Relaxed structures from a DFT study of interstitial H near the interface of nitrided SiO2 on 4H-SiC(11-20)

They can include metastable forms and reference structures, such as a clean host or a free molecule. Learned potentials proposed many of the starting structures, and made any amorphous part.

A periodic cell (C68H5N12O60Si107, charge -1), relaxed in r2SCAN:
252
Lattice="10.6618 0 0 0 10.0772 0 0.2082 1.0451 27.3764" pbc="T T T"
Si 2.639 0.171 0.599
C 2.727 2.132 0.563
Si 0.952 2.88 0.637
Si 8.023 0.401 0.727
Si 9.953 5.385 0.686
Si 6.202 7.815 0.714
C 6.309 9.689 0.703
Si 6.271 2.853 0.781
Si 4.593 5.286 0.777
Si 0.941 7.842 0.772
N 7.857 2.151 0.91
N 0.88 4.643 0.853
N 6.217 4.605 0.898
N 4.629 7.037 0.908
N 10.016 7.136 0.901
N 1.01 9.605 0.853
C 0.046 2.127 2.134
C 8.94 4.667 2.128
C 3.624 9.659 2.127
Si 0.081 0.238 2.173
Si 5.382 0.263 2.201
C 5.353 2.146 2.244
Si 3.587 2.744 2.202
Si 8.916 2.776 2.178
C 3.588 4.641 2.219
Si 1.825 5.272 2.204
Si 7.17 5.283 2.199
C 1.88 7.153 2.22
C 7.211 7.17 2.152
Si 3.651 7.752 2.208
Si 8.986 7.798 2.182
C 8.968 9.7 2.158
Si 2.727 0.217 3.712
Si 8.076 0.246 3.737
C 2.7 2.117 3.726
Si 0.925 2.751 3.724
C 0.942 4.644 3.748
Si 9.829 5.281 3.73
C 9.838 7.183 3.749
Si 6.306 7.797 3.734
C 0.946 9.685 3.74
C 6.293 9.69 3.727
C 8.07 2.149 3.751
Si 6.277 2.765 3.764
C 6.292 4.659 3.759
Si 4.501 5.273 3.762
C 4.524 7.174 3.763
Si 0.965 7.792 3.756
Si 0.069 0.237 5.286
Si 5.403 0.237 5.274
C 0.058 2.131 5.275
C 5.39 2.133 5.288
Si 3.608 2.749 5.277
Si 8.947 2.759 5.293
C 3.613 4.638 5.287
C 8.947 4.649 5.274
Si 1.835 5.271 5.287
Si 7.172 5.281 5.293
C 1.85 7.168 5.285
C 7.185 7.175 5.273
Si 3.629 7.795 5.289
Si 8.959 7.798 5.288
C 3.623 9.684 5.261
C 8.954 9.687 5.277
C 2.726 2.13 6.817
C 8.058 2.135 6.829
Si 0.95 2.754 6.821
Si 6.28 2.758 6.827
C 0.951 4.642 6.822
C 6.285 4.647 6.826
Si 4.506 5.274 6.826
Si 9.84 5.277 6.821
C 4.515 7.17 6.818
C 9.847 7.171 6.819
Si 0.962 7.793 6.824
Si 6.291 7.796 6.814
C 0.958 9.683 6.825
C 6.288 9.685 6.81
Si 2.733 10.314 6.815
Si 8.066 10.317 6.823
C 1.853 7.169 8.348
C 7.185 7.171 8.34
C 0.063 2.129 8.358
C 5.393 2.134 8.354
Si 3.616 2.755 8.366
Si 8.948 2.754 8.373
C 3.618 4.643 8.356
C 8.951 4.643 8.358
Si 1.842 5.273 8.362
Si 7.176 5.278 8.366
Si 3.629 7.795 8.357
Si 8.96 7.793 8.358
C 3.623 9.685 8.351
C 8.957 9.683 8.357
Si 0.072 10.312 8.377
Si 5.401 10.316 8.353
C 2.725 2.13 9.906
C 8.058 2.131 9.91
Si 0.946 2.748 9.908
Si 6.28 2.759 9.896
C 0.951 4.637 9.894
C 6.288 4.648 9.899
Si 4.512 5.276 9.895
Si 9.837 5.27 9.906
C 4.526 7.173 9.879
C 9.856 7.165 9.884
Si 0.971 7.789 9.893
Si 6.303 7.795 9.883
C 0.963 9.679 9.921
C 6.295 9.684 9.876
Si 2.739 10.312 9.908
Si 8.073 10.313 9.906
C 5.399 2.144 11.421
C 10.719 2.121 11.44
C 3.633 4.647 11.424
C 8.939 4.635 11.448
Si 1.848 5.262 11.432
C 1.868 7.169 11.405
C 7.202 7.178 11.404
Si 3.651 7.792 11.429
Si 8.988 7.793 11.429
C 3.63 9.691 11.439
C 8.961 9.686 11.442
Si 5.417 10.318 11.417
Si 8.935 2.741 11.47
Si 3.607 2.757 11.456
Si 7.166 5.283 11.45
Si 10.739 10.3 11.487
C 4.571 7.168 12.945
C 6.317 9.687 12.946
C 2.682 2.13 13.027
C 8.037 2.122 13.043
Si 0.909 2.713 13.014
Si 6.266 2.77 12.988
C 0.944 4.617 12.973
C 6.281 4.659 13.027
Si 4.498 5.291 12.989
Si 9.857 5.277 12.97
C 9.918 7.165 12.954
Si 1.032 7.778 12.983
Si 6.333 7.79 12.967
Si 2.734 10.32 13.006
Si 8.091 10.293 13.018
C 0.975 9.668 13.086
N 5.236 2.136 14.249
N 2.062 7.086 14.227
N 7.354 7.135 14.248
N 10.593 1.998 14.325
N 3.504 4.606 14.284
N 9.037 9.573 14.347
Si 1.907 5.362 14.408
Si 8.955 7.812 14.432
Si 5.372 10.446 14.377
Si 9.008 2.763 14.547
Si 3.656 2.861 14.463
Si 7.235 5.388 14.506
Si 3.664 7.786 14.479
C 3.688 9.668 14.461
C 9.006 4.666 14.557
Si 10.624 10.323 14.589
H 3.181 10.005 15.372
O 6.382 10.14 15.581
O 0.935 5.147 15.72
O 4.569 7.132 15.65
O 9.666 7.108 15.741
H 8.429 2.256 15.808
O 6.483 4.967 15.863
Si 9.999 5.499 15.922
O 3.126 2.499 15.973
O 0.449 9.906 16.114
H 3.016 8.303 16.658
O 4.079 4.684 17.057
Si 5.634 5.183 17.234
Si 6.305 10.027 17.175
Si 4.3 7.703 17.25
Si 3.303 3.319 17.388
O 9.576 5.07 17.424
O 5.019 9.183 17.573
O 7.681 9.338 17.625
O 6.38 1.457 17.75
O 5.604 6.677 17.764
Si 0.501 9.963 17.761
O 1.853 3.543 18.044
O 0.306 1.438 18.162
O 6.301 4.096 18.259
O 1.88 9.476 18.427
O 4.184 2.525 18.501
O 3.392 7.288 18.628
O 10.011 9.123 18.552
Si 5.798 2.625 18.68
Si 0.914 2.654 19.013
Si 9.883 5.045 19.009
Si 8.468 9.286 19.014
O 0.433 6.072 19.358
Si 2.721 8.496 19.417
O 10.322 3.561 19.477
O 7.864 8.041 19.847
O 8.611 5.505 19.912
O 8.244 10.606 19.945
O 3.903 9.369 20.106
O 6.295 2.369 20.193
O 1.804 2.166 20.275
O 1.76 7.947 20.622
Si 0.652 6.804 20.79
Si 8.416 6.868 20.786
Si 7.181 1.241 20.938
O 9.877 7.386 21.286
Si 4.547 9.818 21.494
O 6.128 10.196 21.474
Si 2.337 1.849 21.747
O 3.739 1.078 21.903
O 1.032 5.703 21.932
O 8.035 1.985 22.111
O 7.448 6.613 22.051
O 1.163 0.981 22.473
O 2.603 3.192 22.627
O 4.304 8.62 22.562
O 9.661 4.126 22.662
Si 8.308 3.281 23.041
O 6.978 4.215 22.979
Si 10.83 5.152 23.181
Si 6.824 5.797 23.308
O 5.29 6.315 23.576
Si 4.942 7.897 23.843
O 10.175 6.365 23.998
O 6.403 8.532 24.061
Si 1.024 10.84 24.064
Si 2.298 3.393 24.199
O 1.173 4.532 24.283
O 10.137 10.712 24.444
O 1.91 9.583 24.523
O 8.581 2.783 24.571
O 7.676 5.992 24.688
O 1.653 2.048 24.828
O 7.561 10.524 25.033
O 3.592 3.747 25.088
Si 9.088 6.659 25.128
O 8.893 8.262 25.069
Si 8.899 1.333 25.194
O 4.02 8.23 25.15
Si 7.436 8.934 25.203
Si 2.854 9.176 25.767
Si 4.045 3.994 26.614
O 9.526 6.119 26.594
O 6.907 8.394 26.627
O 3.397 10.495 26.614
O 9.18 1.321 26.783
O 5.598 3.475 26.829
H 0.414 3.613 26.782
O 4.117 5.622 26.845
O 1.894 8.37 26.796
H 5.979 11.079 27.187

A periodic cell (C68H5N12O60Si107, charge +1), relaxed in r2SCAN:
252
Lattice="10.6618 0 0 0 10.0772 0 0.2082 1.0451 27.3764" pbc="T T T"
Si 2.631 0.172 0.602
C 2.721 2.132 0.568
Si 0.947 2.883 0.64
Si 8.013 0.402 0.731
Si 9.948 5.388 0.685
Si 6.193 7.818 0.715
C 6.3 9.691 0.708
Si 6.266 2.856 0.785
Si 4.585 5.288 0.781
Si 0.931 7.844 0.778
N 7.851 2.153 0.916
N 0.873 4.645 0.861
N 6.209 4.608 0.904
N 4.62 7.04 0.916
N 10.006 7.138 0.908
N 1.002 9.607 0.86
C 0.039 2.13 2.14
C 8.931 4.67 2.131
C 3.615 9.661 2.136
Si 0.071 0.241 2.175
Si 5.372 0.266 2.203
Si 3.58 2.747 2.205
Si 8.909 2.78 2.179
C 3.579 4.644 2.226
Si 1.817 5.275 2.207
Si 7.162 5.287 2.201
C 1.87 7.156 2.231
C 7.2 7.174 2.16
Si 3.641 7.755 2.213
Si 8.975 7.802 2.186
C 8.959 9.703 2.165
C 5.345 2.149 2.251
Si 2.716 0.221 3.714
Si 8.066 0.251 3.738
C 2.692 2.12 3.734
Si 0.916 2.754 3.725
Si 9.818 5.285 3.729
Si 6.294 7.801 3.736
C 0.935 9.689 3.749
C 6.283 9.693 3.736
C 8.061 2.153 3.758
Si 6.269 2.77 3.766
C 0.931 4.647 3.757
C 6.281 4.663 3.767
Si 4.491 5.277 3.765
C 4.513 7.178 3.776
C 9.827 7.186 3.759
Si 0.953 7.796 3.761
Si 0.057 0.242 5.286
Si 5.391 0.242 5.275
C 0.048 2.136 5.285
C 5.379 2.137 5.297
Si 3.597 2.753 5.277
Si 8.936 2.764 5.292
C 3.601 4.643 5.299
C 8.936 4.654 5.282
Si 1.824 5.275 5.289
Si 7.161 5.286 5.293
C 1.838 7.173 5.301
C 7.171 7.18 5.286
Si 3.616 7.8 5.295
Si 8.946 7.803 5.289
C 3.611 9.688 5.274
C 8.942 9.691 5.287
C 2.714 2.135 6.83
C 8.046 2.14 6.838
Si 0.938 2.759 6.82
Si 6.268 2.764 6.825
C 0.939 4.648 6.834
C 6.271 4.653 6.835
Si 4.494 5.279 6.828
Si 9.827 5.283 6.819
C 4.5 7.176 6.841
C 9.833 7.177 6.832
Si 0.946 7.8 6.828
Si 6.277 7.803 6.816
C 0.945 9.688 6.837
C 6.274 9.69 6.822
Si 2.72 10.319 6.816
Si 8.052 10.323 6.82
C 5.378 2.14 8.365
C 10.712 2.135 8.37
Si 3.603 2.761 8.366
Si 8.934 2.76 8.37
C 3.604 4.65 8.372
C 8.937 4.649 8.368
Si 1.829 5.279 8.362
Si 7.162 5.284 8.361
C 1.837 7.174 8.374
C 7.168 7.178 8.359
Si 3.612 7.803 8.368
Si 8.943 7.801 8.357
C 3.608 9.691 8.369
C 8.942 9.689 8.368
Si 5.386 10.323 8.35
Si 10.718 10.319 8.372
C 2.711 2.137 9.923
C 8.041 2.139 9.919
Si 0.931 2.755 9.904
Si 6.264 2.765 9.892
C 0.936 4.646 9.908
C 6.271 4.654 9.906
Si 4.498 5.282 9.896
Si 9.82 5.276 9.901
C 4.506 7.18 9.918
C 9.836 7.172 9.902
Si 0.95 7.797 9.898
Si 6.283 7.805 9.886
C 0.947 9.685 9.935
C 6.276 9.691 9.889
Si 2.723 10.32 9.909
Si 8.053 10.323 9.899
C 5.382 2.15 11.433
C 3.619 4.657 11.444
Si 1.835 5.258 11.428
Si 7.148 5.287 11.438
C 7.167 7.184 11.428
Si 3.633 7.81 11.448
Si 8.951 7.806 11.421
C 8.938 9.695 11.45
Si 5.401 10.327 11.415
C 10.702 2.134 11.451
Si 8.916 2.749 11.465
Si 3.594 2.763 11.457
C 8.922 4.644 11.456
C 1.857 7.169 11.452
C 3.611 9.699 11.466
Si 10.711 10.319 11.471
Si 0.945 7.829 12.919
Si 0.887 2.708 13.016
Si 6.253 2.774 12.982
C 0.926 4.624 12.982
C 6.265 4.665 13.023
Si 4.486 5.28 12.995
Si 9.833 5.283 12.963
C 4.535 7.168 13.031
C 9.876 7.174 12.964
Si 6.323 7.802 12.983
C 6.293 9.694 12.961
Si 2.712 10.342 13.008
Si 8.07 10.303 13.014
C 2.668 2.146 13.052
C 8.019 2.129 13.05
C 0.95 9.688 13.088
N 10.575 2.008 14.342
N 5.233 2.15 14.27
N 3.49 4.625 14.319
N 1.972 7.15 14.343
N 7.32 7.141 14.291
Si 1.876 5.278 14.418
Si 8.927 7.827 14.447
N 9.009 9.584 14.358
Si 5.369 10.47 14.384
Si 8.984 2.764 14.549
Si 3.649 2.859 14.484
Si 7.234 5.377 14.475
Si 3.678 7.864 14.5
C 3.663 9.706 14.496
C 8.995 4.67 14.554
Si 10.594 10.335 14.581
H 1.482 7.425 15.203
H 3.162 10.056 15.409
O 6.357 10.106 15.593
O 0.92 5.184 15.741
O 9.684 7.118 15.737
H 8.407 2.274 15.819
O 6.452 4.925 15.811
Si 9.957 5.493 15.932
O 4.148 7.323 15.94
O 3.142 2.524 16.007
O 0.464 9.857 16.078
O 4.154 4.679 17.132
Si 5.739 5.039 17.243
Si 6.405 10.014 17.18
Si 3.337 3.316 17.435
O 9.527 5.058 17.419
Si 4.645 7.593 17.469
O 5.138 9.118 17.628
O 7.78 9.326 17.598
Si 0.539 9.96 17.728
O 6.416 1.414 17.773
O 5.85 6.561 17.764
O 0.41 1.439 18.102
O 1.898 3.577 18.087
O 6.41 3.992 18.258
O 1.962 9.405 18.258
O 4.226 2.496 18.518
O 3.43 7.319 18.488
O 10.082 9.139 18.573
Si 5.835 2.556 18.732
Si 0.943 2.651 19.019
Si 9.863 5.012 19.009
Si 8.528 9.27 19.028
O 0.426 6.032 19.322
O 10.308 3.518 19.431
Si 2.743 8.498 19.365
O 7.885 8.005 19.794
O 8.605 5.477 19.918
O 8.267 10.578 19.954
O 3.943 9.306 20.071
O 6.313 2.318 20.234
O 1.806 2.138 20.276
O 1.773 7.902 20.509
Si 0.651 6.775 20.755
Si 8.421 6.852 20.785
Si 7.21 1.192 20.983
O 9.89 7.394 21.235
Si 4.559 9.773 21.492
O 6.146 10.134 21.462
O 3.746 1.039 21.838
Si 2.346 1.825 21.758
O 1.03 5.696 21.903
O 7.45 6.619 22.041
O 8.058 1.952 22.134
O 1.176 0.956 22.475
O 4.297 8.579 22.546
O 2.637 3.163 22.625
O 9.683 4.104 22.646
O 7.002 4.21 22.946
Si 8.326 3.271 23.051
Si 0.178 5.144 23.174
Si 6.831 5.786 23.306
O 5.296 6.299 23.566
Si 4.937 7.877 23.853
O 10.171 6.358 23.974
O 6.391 8.529 24.06
Si 1.022 10.833 24.075
Si 2.315 3.386 24.199
O 1.203 4.539 24.255
O 10.133 10.713 24.442
O 1.91 9.578 24.53
O 8.588 2.786 24.58
O 7.685 5.977 24.678
O 1.65 2.05 24.821
O 7.559 10.522 25.023
O 3.603 3.74 25.09
Si 9.093 6.656 25.121
O 4.009 8.218 25.147
O 8.884 8.256 25.052
Si 8.896 1.329 25.201
Si 7.429 8.933 25.203
Si 2.85 9.169 25.778
Si 4.044 3.993 26.62
O 9.535 6.122 26.585
O 6.904 8.397 26.629
O 3.391 10.489 26.622
O 9.172 1.314 26.789
O 5.596 3.475 26.835
H 0.407 3.616 26.785
O 4.11 5.621 26.849
O 1.888 8.366 26.806
H 5.969 11.083 27.193

A periodic cell (C68H5N12O60Si107, charge -1), relaxed in r2SCAN:
252
Lattice="10.6618 0 0 0 10.0772 0 0.2082 1.0451 27.3764" pbc="T T T"
Si 2.635 0.173 0.595
C 2.726 2.135 0.554
Si 0.951 2.888 0.628
Si 8.019 0.409 0.725
Si 9.953 5.39 0.688
Si 6.208 7.821 0.715
C 6.305 9.696 0.699
Si 6.269 2.861 0.777
Si 4.59 5.292 0.77
Si 0.934 7.847 0.777
N 7.854 2.16 0.906
N 0.88 4.65 0.854
N 6.214 4.614 0.894
N 4.631 7.045 0.906
N 10.009 7.142 0.903
N 1.005 9.61 0.85
C 0.042 2.137 2.126
C 8.935 4.677 2.127
C 3.619 9.668 2.126
Si 0.075 0.248 2.167
Si 5.376 0.273 2.195
C 5.348 2.156 2.239
Si 3.583 2.753 2.194
Si 8.912 2.787 2.172
C 3.584 4.651 2.214
Si 1.822 5.282 2.201
Si 7.165 5.294 2.196
C 1.877 7.163 2.223
C 7.206 7.181 2.16
Si 3.649 7.762 2.205
Si 8.98 7.808 2.183
C 8.962 9.71 2.158
Si 2.719 0.231 3.707
Si 8.069 0.26 3.732
C 2.693 2.13 3.719
C 8.063 2.163 3.745
Si 0.918 2.764 3.716
C 0.935 4.657 3.744
Si 9.822 5.295 3.726
C 9.832 7.196 3.749
Si 6.299 7.811 3.733
C 0.938 9.699 3.736
C 6.285 9.703 3.724
Si 6.27 2.779 3.758
C 6.285 4.672 3.755
Si 4.495 5.286 3.757
C 4.518 7.187 3.763
Si 0.959 7.806 3.754
Si 0.06 0.254 5.277
Si 5.393 0.254 5.268
C 0.049 2.148 5.266
C 5.38 2.149 5.282
Si 3.598 2.765 5.269
Si 8.937 2.776 5.284
C 3.603 4.655 5.283
C 8.938 4.665 5.27
Si 1.826 5.287 5.282
Si 7.163 5.298 5.287
C 1.842 7.185 5.284
C 7.175 7.192 5.274
Si 3.62 7.811 5.287
Si 8.95 7.815 5.284
C 3.613 9.7 5.258
C 8.944 9.703 5.272
Si 8.053 0.26 6.814
C 2.714 2.15 6.81
C 8.046 2.154 6.819
Si 0.938 2.774 6.81
Si 6.268 2.778 6.819
C 0.94 4.662 6.816
C 6.273 4.667 6.82
Si 4.495 5.293 6.821
Si 9.829 5.297 6.814
C 4.504 7.19 6.821
C 9.836 7.191 6.815
Si 0.95 7.814 6.817
Si 6.28 7.816 6.811
C 0.946 9.703 6.817
C 6.276 9.704 6.806
Si 2.721 10.333 6.809
C 5.378 2.156 8.346
C 10.711 2.152 8.344
C 8.937 4.666 8.35
C 1.839 7.192 8.344
C 7.17 7.194 8.34
C 3.609 9.707 8.348
C 8.943 9.706 8.348
Si 5.387 10.339 8.346
Si 3.602 2.777 8.358
Si 8.934 2.777 8.361
C 3.604 4.667 8.352
Si 1.828 5.297 8.354
Si 7.162 5.301 8.357
Si 3.614 7.818 8.358
Si 8.946 7.817 8.351
Si 10.719 10.336 8.363
C 2.71 2.156 9.898
C 8.04 2.157 9.897
Si 0.93 2.775 9.891
Si 6.264 2.784 9.885
C 0.936 4.665 9.884
C 6.271 4.673 9.89
Si 4.496 5.302 9.891
Si 9.821 5.297 9.895
C 4.509 7.198 9.891
C 9.838 7.192 9.878
Si 0.954 7.817 9.883
Si 6.285 7.822 9.88
C 0.946 9.706 9.905
C 6.278 9.71 9.872
Si 2.722 10.336 9.901
Si 8.056 10.34 9.893
C 5.379 2.17 11.41
C 10.703 2.154 11.417
Si 3.589 2.786 11.447
C 3.614 4.678 11.422
C 8.921 4.665 11.435
Si 1.828 5.294 11.421
Si 7.148 5.309 11.436
C 1.847 7.199 11.399
C 7.177 7.205 11.405
Si 3.628 7.821 11.438
Si 8.964 7.825 11.418
C 3.613 9.718 11.441
C 8.94 9.717 11.426
Si 5.398 10.345 11.411
Si 8.919 2.769 11.454
Si 10.72 10.333 11.465
C 9.884 7.199 12.942
C 6.294 9.716 12.946
C 2.665 2.168 13.017
C 8.015 2.153 13.022
Si 0.886 2.752 12.992
Si 6.25 2.792 12.972
C 0.926 4.655 12.959
C 6.26 4.684 13.009
Si 4.476 5.311 12.99
Si 9.836 5.312 12.955
C 4.55 7.194 12.993
Si 0.991 7.822 12.962
Si 6.316 7.821 12.969
C 0.949 9.708 13.047
Si 8.074 10.325 13.005
Si 2.703 10.359 12.996
N 5.228 2.158 14.243
N 2.014 7.126 14.211
N 10.565 2.054 14.278
N 3.485 4.641 14.298
N 7.317 7.165 14.264
N 9.013 9.613 14.325
Si 1.876 5.394 14.401
Si 8.933 7.857 14.426
Si 5.357 10.472 14.383
Si 8.992 2.798 14.523
Si 3.642 2.885 14.457
C 8.985 4.701 14.537
Si 7.225 5.406 14.476
Si 3.586 7.842 14.462
C 3.652 9.707 14.471
Si 10.617 10.373 14.571
H 3.124 10.055 15.369
O 6.366 10.129 15.588
O 0.908 5.18 15.71
O 9.632 7.142 15.722
H 8.411 2.293 15.784
O 6.417 4.952 15.804
Si 9.973 5.54 15.91
O 4.211 7.304 15.855
O 3.15 2.487 15.963
O 0.503 10.014 16.02
O 4.088 4.63 17.126
Si 5.668 5.024 17.228
Si 6.41 9.988 17.178
H 1.006 8.238 17.287
Si 3.275 3.252 17.41
O 9.511 5.103 17.388
Si 4.59 7.593 17.402
O 5.124 9.105 17.585
O 7.773 9.297 17.634
Si 0.67 9.627 17.739
O 6.397 1.384 17.794
O 5.756 6.533 17.785
O 1.81 3.427 18.015
O 0.346 1.207 18.097
O 6.353 3.97 18.237
O 3.314 7.362 18.347
O 4.182 2.461 18.509
Si 5.789 2.533 18.721
O 10.079 9.072 18.747
O 2.089 9.707 18.71
Si 0.822 2.473 18.912
Si 9.848 4.934 18.962
Si 8.537 9.249 19.066
O 10.185 3.393 19.277
O 0.457 5.869 19.354
Si 2.807 8.469 19.421
O 8.601 5.44 19.887
O 7.863 8.001 19.869
O 8.198 10.567 19.97
O 6.254 2.307 20.241
O 4.185 8.937 20.154
O 1.649 2.213 20.292
O 1.858 7.754 20.538
Si 0.695 6.673 20.738
Si 8.445 6.806 20.765
Si 7.172 1.196 20.986
O 9.93 7.281 21.239
Si 4.587 9.697 21.501
O 3.654 0.925 21.592
O 6.138 10.167 21.583
Si 2.294 1.77 21.67
O 1.077 5.623 21.927
O 7.488 6.562 22.049
O 8.041 1.957 22.132
O 1.173 0.906 22.482
O 2.708 3.039 22.619
O 9.656 4.106 22.641
O 4.277 8.65 22.698
Si 8.318 3.257 23.049
O 6.98 4.181 22.999
Si 0.195 5.092 23.166
Si 6.849 5.77 23.31
O 5.317 6.296 23.589
Si 4.963 7.867 23.912
O 10.234 6.304 24.015
O 6.431 8.492 24.098
Si 1.065 10.778 24.073
Si 2.351 3.306 24.168
O 1.198 4.417 24.231
O 1.95 9.517 24.528
O 10.183 10.678 24.484
O 8.623 2.761 24.574
O 7.713 5.961 24.683
O 1.722 1.974 24.835
O 7.605 10.497 25.031
O 3.617 3.727 25.075
Si 9.126 6.624 25.118
O 8.933 8.227 25.055
Si 8.937 1.313 25.202
O 4.059 8.178 25.237
Si 7.483 8.908 25.215
Si 2.876 9.14 25.794
Si 4.048 3.991 26.603
O 9.537 6.103 26.599
O 3.403 10.474 26.63
O 6.963 8.389 26.651
O 9.191 1.322 26.795
O 5.602 3.477 26.826
H 0.417 3.624 26.771
O 4.117 5.618 26.839
O 1.891 8.356 26.814
H 5.977 11.082 27.181
